- Co₄SrO₈ [C2/m, #12], at T = 600 K: r2SCAN+U wavenumber below which modes carry 50% of the heat in a polycrystal with 100 nm grains 217 cm⁻¹, wavenumber below which modes carry 90% of the heat in a polycrystal with 100 nm grains 369 cm⁻¹
- In₃BF₆ [Cmcm, #63], holes: HSE06 + SOC S (600 K, doping 1e+18 cm⁻³) 638 μV K⁻¹, S (600 K, doping 1e+19 cm⁻³) 440 μV K⁻¹, S (600 K, doping 1e+20 cm⁻³) 244 μV K⁻¹, S (600 K, doping 1e+21 cm⁻³) 77 μV K⁻¹